Calculated properties

Sn2SiTeSe2S (space group Cm) was studied in HSE06 (remark: doubtful: the cell and its end members may not have kept one structure), where its enthalpy of mixing ΔH_mix from the Cm end members Sn2SiSe3S and Sn2SiTe3S equals -9.906 meV atom⁻¹.